rev-vdW-DF2 run on Ni(tmeda)Cl₂* + AlH₂* → Ni(tmeda)Cl* + AlH₂Cl* on Al-terminated Ni₂Al₃(10-11), tmeda: tetramethylethylenediamine (remark: a lower path, on which other bonds change too, may exist) finished: Ni-Cl distance in the transition state (breaking bond) = 3.21 Å, Cl-Al distance in the transition state (forming bond) = 2.80 Å, magnitude of the transition state's imaginary frequency (rigid slab) = 119 cm-1, net Bader charge on the adsorbate in the transition state = -3.47 e, zero-point correction to the forward barrier = -0.01 eV